Q: What does r2SCAN give for an O atom (neighbours In at 2.04 Å (which has 5 O), In at 2.08 Å (6 O), In at 2.11 Å (6 O); 2.63 Å from the defect) at interstitial H (charge -1; as H on metal; nearest metals In at 1.8 Å, In at 2.1 Å, Ga at 2.9 Å, In at 3.0 Å and Ga at 3.4 Å) in non-crystalline In–Ga–Zn oxide with [In]:[Ga]:[Zn] = 2:3:1 (remark: not checked against measurements; a learned potential made the glass; usually not the lowest form at this charge; without the cell's charged background, about 0.2 eV higher per unit of positive charge; with the core hole its sign may differ)?
A: The initial-state ΔBE(O 1s) vs. the O mean in the defect-free film is -0.72 eV and the initial-state O 1s core-level shift (CLS) from the same atom's binding energy in the pristine structure is -1.00 eV.

Q: What does binary-encounter-Bethe (BEB) theory on Hartree-Fock orbitals with an ωB97M-V threshold give for gaseous WCp(NO) (name: (cyclopentadienyl)(nitrosyl)tungsten) (remark: not checked against measurements; its ionization threshold is unsure; Hartree-Fock's electronic state may differ from DFT's; a ground state's spin is unsure; spin-contaminated)?
A: The σ_ion (total, electron impact, 50 eV) is 17.0 Å², the σ_ion (total, electron impact, 70 eV) is 18.1 Å², the σ_ion (total, electron impact, 100 eV) is 17.8 Å², the σ_ion (total, electron impact, 200 eV) is 14.4 Å², the σ_ion (total, electron impact, 500 eV) is 8.57 Å² and the σ_ion (total, electron impact, 1000 eV) is 5.23 Å².

Q: What does r²SCAN+rVV10 give for one Cl2 molecule in amorphous fluorinated silicon oxide (SiOF) with 7 at.% fluorine (simulation cell Si36F8O68) (site of lowest insertion energy in one supercell, nearest atom of the unperturbed glass 2.72 Å from its center, tightest contact Cl–O 2.97 Å, thermal motion neglected) (remark: the glass is a bond-switching model)?
A: The rigid-host harmonic ω_max of the guest is 540 cm⁻¹, the 2nd highest harmonic normal-mode frequency of the gas species with the glass network fixed is 130 cm⁻¹, the 3rd highest guest harmonic frequency in the frozen-host approximation is 80 cm⁻¹, the 4th highest harmonic vibrational wavenumber of the guest in the rigid glass is 60 cm⁻¹, the 5th highest harmonic vibrational wavenumber of the guest in the rigid glass is 60 cm⁻¹ and the 6th highest harmonic vibrational wavenumber of the guest in the rigid glass is 50 cm⁻¹.

Task: estimate the r2SCAN result for an H atom (neighbours Ga at 1.98 Å (which has 3 O); nearest O at 2.51 and 2.60 Å; H at 0.843 Å) at an O vacancy holding two H (charge +1; as H2; the missing O was bonded to 3 Ga; nearest metals Ga at 1.8 Å, Ga at 2.2 Å, Ga at 2.3 Å, Ga at 3.3 Å and In at 3.4 Å) in In-Ga-O in the amorphous phase (In:Ga at. ratio 1:1) (remark: a learned potential made the glass; it may ionize in a larger cell; this form is never the stable one in HSE06).
Answer: local s spin magnetization inside the PAW sphere 0.013 electrons

Q: What does rev-vdW-DF2 give for CH3N(CH2)CH2CN(CH)CH3 on Al/Co-terminated CoAl(110) (remark: this method missed its lab check)?
A: The ΔE_f (vs. CH4(g), NH3(g), H2(g)) is 5.87 eV.

Task: estimate the PBEsol result for the coincidence interface of Mo(110) with N-terminated TiN(111) (14:13 lattice match, 0.8° rotation, strains of 0.2% and -2.7% in TiN) (remark: the same calculation in r2SCAN missed its lab check; an idealized interface).
Answer: work of adhesion of the interface 5.73 J/m^2 and W_sep, each face keeping its interfacial atoms 6.21 J/m^2

Task: estimate the rev-vdW-DF2 result for Ti_4 cluster on the clean MgO(100) surface (not reacted with the substrate) (remark: the same calculation in r2SCAN+rVV10 missed its lab check).
Answer: energy of the heaped or upright form less the flat-lying form 1.03 eV

Task: estimate the r²SCAN+rVV10 result for the etch step (*N)2GeF2 + H2O(g) → (*N)GeF2(OH) + *NH (H2O breaking the Ge-N back bond; once the site has reacted with 1 HF; Ge in place of the reacting Si atom; the site also has a dative bond to *NH2) on β-Si3N4(0001) with 6.0 NH2 and 6.0 NH per nm² (1.50 nm² cell).
Answer: ΔE_ZPE, adsorbed reactant to TS -0.08 eV, zero-point energy correction to the TS energy with respect to the isolated reactants 0.03 eV, zero-point energy correction to the adsorption energy prior to reaction 0.1 eV and ZPE correction to the reaction energy (separated reactants → product) 0.11 eV

Task: estimate the harmonic transition-state theory on r²SCAN+rVV10//rev-vdW-DF2 result for the reaction MoOI2* → MoOI* + I* on Si-terminated tetragonal MoSi2(112) (remark: the same calculation in rev-vdW-DF2 missed its lab check on barriers; the surface itself rearranges; no saddle, as the path falls straight to the products).
Answer: lg(k_fwd/s⁻¹) at 200 °C 12.8, lg(k_fwd/s⁻¹) at 300 °C 12.8, lg(k_fwd/s⁻¹) at 400 °C 12.7 and log10 of the reverse rate constant in s⁻¹ at 300 °C, per site at unit coverages 9.1

Task: estimate the r²SCAN + one-dimensional multiphonon theory with HSE06 coupling result for Pt on Hf's site in HfZrO4 (space group Pc) (net spin 0 μB at charge 0 and 1 μB at charge -1) (remark: the host also self-traps holes; other routes probably dominate; depends on where the coupling is taken; such values missed their lab check badly, and real capture can be far faster).
Answer: σ_p(T = 300 K) for direct multiphonon capture of a hole at a defect of charge -1 2.7e-15 cm²

Q: What does CCSD(T)//ωB97X-D3(BJ) give for the gas-phase electron-impact dissociative ionization e + MoClBr2 → MoBr2⁺ + Cl + 2e (remark: not checked against measurements)?
A: The thermodynamic threshold energy at 0 K is 12.32 eV.

Task: estimate the rev-vdW-DF2//r²SCAN+rVV10 result for the reaction SnCl4(g) + H* → SnCl3* + HCl(g) (exchange with a surface group; the two bonds swap partners) at a surface Si atom on H-covered Si(001)-2×1 (2.36 nm² cell) (remark: not checked against measurements; a higher saddle may lie on the way; other bonds change too).
Answer: surface reaction barrier from the adsorbed reactant, E_act 0.93 eV, TS energy vs. separated reactants 0.56 eV, E_b,rev referenced to the adsorbed products 1.23 eV and energetic span δE, max(E_j − E_i) with state j after state i, desorption included 0.93 eV

Task: estimate the harmonic transition-state theory on rev-vdW-DF2 result for the reaction HI* + Br* → HBr* + I* on Mo(110) precovered with 6.2 I per nm² (1.12 nm² cell) (remark: this method missed its lab check on clean surfaces' barriers; only an estimate, as no saddle converged).
Answer: lg(k_f/s⁻¹) at 200 °C, site-normalised, unit coverages -5.2, lg(k_f/s⁻¹) at 300 °C, site-normalised, unit coverages -2.1, lg(k_f/s⁻¹) at 400 °C, site-normalised, unit coverages 0.0 and log10 of the reverse rate constant in s⁻¹ at 300 °C, per site at unit coverages -2.1

Q: What does ωB97M-V with measured sublimation enthalpies give for the reaction Ir(EtCp)(chd)(g) + 9/2 CH3CH2OH(g) → Ir(s) + 9/2 CH3CHO(g) + 13/2 C2H4(g) (chd: 1,3-cyclohexadiene) (remark: this method missed its lab check)?
A: The enthalpy change of the reaction at 298 K is 4.81 eV.

Q: What does r²SCAN+rVV10 give for F2 adsorbate on a clean NiSi(010) substrate, space group Pnma (No. 62, standard setting), b shortest (coverage 0.89 per nm², reacted: split into 2 × F (on Si), 1 F-F bond opened) (remark: the thin slab distorts; the surface is metastable, as it has a lower form)?
A: The nonlocal vdW term of the adsorption energy is -0.10 eV.

Q: What does RPBE//r²SCAN+rVV10 give for the removal of one surface atom as ZnCl2(g) on OH-terminated a-InGaZnO4 (rearranged) after substitution of Cl for 5.2 OH per nm² (surface unit cell of 1.16 nm²) (remark: not checked against measurements; a rebuilt layer, which a real surface needn't reach; an upper bound; one patch of a glass that a learned potential made)?
A: The removal energy of the most easily removed site found, with surface species providing any ligands is 1.44 eV.

Q: What does r²SCAN + T-matrix and Boltzmann transport give for Zn at the C position in 4H-SiC (4H, hex. C site, net charge -1, 1 unpaired spin, 1E+20 defects/cc, excl. free-carrier scattering, orientation avg.) (remark: this method missed its lab check on dopants that give free carriers; the defect's scattering is probably a little low; leaves out scattering by the defect's spin or reorientation; rough, as its electronic state depends on the k-points)?
A: The phononic thermal conductivity k_ph at 200 K is 176 W/(m·K), the phononic thermal conductivity k_ph at 400 K is 93.1 W/(m·K) and the phononic thermal conductivity k_ph at 600 K is 68.3 W/(m·K).

Q: What does r2SCAN give for Ag_i in amorphous Na2Si2O5 (q = -1, average of the lowest-energy sites of the cells) (remark: this method missed its lab check; a learned potential made the glass)?
A: The nearest-neighbor distance of Ag is 2.71 Å.

Q: What does optB86b-vdW on r²SCAN geometries give for Al in solid solution in TaN (tantalum nitride) (space group P-6m2) (rich conditions defined by equilibrium with the elemental solids or by vacancy formation energies falling to zero, other intermetallic or compound phases disregarded) (remark: the same calculation in r2SCAN missed its lab check; this route is in doubt)?
A: The Q (V_Ta mechanism, equilibrium, Ta-rich, from the most stable site) is 6.50 eV and the equilibrium activation energy for diffusion by the Ta vacancy mechanism, relative to its most stable site (N-rich limit) is 3.83 eV.

Task: estimate the r²SCAN+rVV10 result for monoclinic (P21/c) HfO2 with Ga on 18.8% of the cation sites and compensating vacancies on 4.69% of the O sites (stress-free, one quasi-random Hf26Ga6O61 cell).
Answer: effective coordination number of Ga 4.9, average bond distance of Ga to its bonded neighbors 1.950 Å, effective coordination number of Hf 6.4, average bond distance of Hf to its bonded neighbors 2.111 Å, effective coordination number of O 3.2 and average bond distance of O to its bonded neighbors 2.080 Å

Q: What does r²SCAN+rVV10 give for a zero-bias MIM junction of FE ZrO2(001) (Pca2_1) with Rh(111) on both sides (8 cation layers, mismatch taken up by straining the fcc Rh, abrupt interfaces, no domain walls, P = 0 taken at cubic fluorite) (remark: not checked against measurements)?
A: The P_z(film center)/P_z(bulk) is 113 %.

Task: estimate the LAK on r²SCAN geometries result for an O atom (bonded to 2 In and 2 Zn; 2.51 Å from the defect) at an O vacancy holding two H (charge +2; as one H on metal and a hydroxyl; the missing O was bonded to 1 In, 1 Ga and 2 Zn; nearest metals In at 1.8 Å, Zn at 2.0 Å, Zn at 2.2 Å, Ga at 2.4 Å and Zn at 3.6 Å) in non-crystalline In–Ga–Zn oxide with [In]:[Ga]:[Zn] = 2:1:1 (remark: such values missed their lab check; a learned potential made the glass).
Answer: ¹⁷O quadrupole coupling constant (C_Q) -2.22 MHz

Task: estimate the transition-state theory on rev-vdW-DF2//r²SCAN+rVV10 (no better than guessing on published processes) result for the initial uptake of methoxo(methyl)bis(methylcyclopentadienyl)hafnium after the inhibitor trimethoxy(propyl)silane (100 Pa; a layer with a one-molecule gap in each cell wherever it stays) on bare W(110) versus amorphous Si3N4 with 4.3 NH2 and 4.3 NH per nm² (gas-phase precursor at a pressure of 10 Pa) (remark: this method missed its lab check on sticking probabilities; first steps on ideal surfaces, not a film's selectivity; one patch of a glass that a learned potential made; the limits are for a further step that takes 1 s or no time; the slab has a lower form; this approach missed its lab check on selectivity).
Answer: lower limit of log10 r_uptake(W(110)) − log10 r_uptake(Si3N4) at 150 °C 4.4 and log10(uptake rate on W(110) / uptake rate on Si3N4) at 150 °C, upper limit 10.3

Task: estimate the ωB97M-V//ωB97X-D3(BJ) result for the gas-phase dissociative ionization e⁻ + Si(O)MeF → SiOF⁺ + CH3 + 2 e⁻ (remark: not checked against measurements).
Answer: thermodynamic threshold energy at 0 K 13.88 eV

Task: estimate the LAK on r²SCAN geometries result for an O atom (bonded to 3 In and 1 Zn; 2.72 Å from the defect) at an O vacancy (charge +2; the missing O was bonded to 3 In and 1 Ga; nearest metals In at 2.2 Å, Ga at 2.2 Å, In at 2.4 Å, In at 2.7 Å and Zn at 3.0 Å) in non-crystalline In–Ga–Zn oxide with [In]:[Ga]:[Zn] = 4:1:1 (remark: such values missed their lab check; a learned potential made the glass; includes a lasting rearrangement of the glass).
Answer: ¹⁷O quadrupole coupling constant (C_Q) 2.57 MHz

Task: estimate the r²SCAN+rVV10//rev-vdW-DF2 result for the reaction Mo(NH2)(Cp)* + H* → Mo(NH2)* + CpH* on Mo/N-terminated β-Mo2N(001) (remark: this method puts whole depositions too far uphill).
Answer: reaction energy for separately adsorbed reactants and products 0.67 eV

Task: estimate the r²SCAN+rVV10 result for a (110)-oriented rock-salt MgO/BeO superlattice (period of 1 + 1 cation planes, relaxed to zero stress) (remark: not checked against measurements; the rock-salt cell is probably only metastable).
Answer: energy ΔE relative to a phase-separated mixture of 0.5 MgO (B1) and 0.5 BeO (B4) 483.3 meV per formula unit

Task: estimate the r²SCAN+rVV10 result for wurtzite AlN with 33.3% Gd on the cation sublattice (film orientation (0001), 0% biaxial strain, Al32Gd16N48 simulation cell, one quasi-random structure) (remark: not checked against measurements).
Answer: open-circuit longitudinal sound velocity along the c axis 6.94 km/s

Q: What does HISS give for Cd at the Si position in quartz (SiO2) (space group P3221) (spin-polarized, total moment 1 μB at charge state -1 and 0 μB at charge state -2) (remark: such values missed their lab check)?
A: The emission FWHM at 0 K for electron capture in charge state -1 is 0.60 eV.

Task: estimate the r²SCAN+rVV10 result for the NbOI2-type NbOBr2 monolayer (under +2% biaxial strain, homogeneous polarization switching with fixed lattice constants) (remark: not checked against measurements).
Answer: switching barrier 73.43 meV per 8-atom cell

Task: estimate the PBEsol on r²SCAN geometries result for F in an interstitial site at the coherent twin boundary with (111) twin plane in Rh (space group Fm-3m) (remark: not checked against measurements).
Answer: defect–fault interaction energy at the energetically preferred fault site, negative if attractive -0.021 eV

Task: estimate the HSE06 result for a Ga-on-N antisite in wurtzite GaN (space group P63mc) (charge 0, spin 1, about C3v symmetry, nucleus: Ga with 3 N at 1.96 to 1.97 Å and 1 Ga at 2.22 Å, 2.22 Å from the atom with the most spin) (remark: the isotropic part lacks core polarization).
Answer: gallium-69 contact hyperfine constant -78.2 MHz and ⁶⁹Ga anisotropic hyperfine parameter b (A∥ = a + 2b) -1.38 MHz